Simulation summary

BN, recoiling B atom, hexagonal BN structure, bonded to 3 N, 192-atom cell at 0 K, at r2SCAN+rVV10's lattice, kicked along [0.82 0.18 -1 0.92], 69° from pointing at a bonded neighbour, on a line that passes 0.7 Å from the B atom 4.3 Å ahead, one trajectory after a recoil of 35.7 eV by r²SCAN molecular dynamics -> PKA displacement at t = 23.22 fs 3.75 Å, PKA displacement at t = 35.12 fs 4.15 Å, PKA displacement at t = 51.38 fs 4.75 Å, PKA displacement at t = 76.3 fs 5.33 Å, PKA displacement at t = 115.1 fs 5.85 Å, PKA displacement at t = 173.04 fs 5.78 Å